DFT results

Compound	Space group	Case	Functional	Result
Mn-Co-Ni compound Mn4Co3Ni	P4/mmm	neutral cobalt on the manganese site (Co_Mn) (next to 4 Co and 4 Ni), 32-atom cell	DFT (r2SCAN)	density of states within about 0.4 eV of the Fermi level 0.592 states/eV per atom; spin polarisation near the Fermi level 49.72 %; net spin moment of the cell 70.18 μB; largest spin moment on one atom 3.530 μB
AlB2-type HfB2	-	rhodium replacing hafnium (Rh_Hf), 1 in 8	r2SCAN+rVV10	density of states within about 0.4 eV of the Fermi level 0.197 states/eV per atom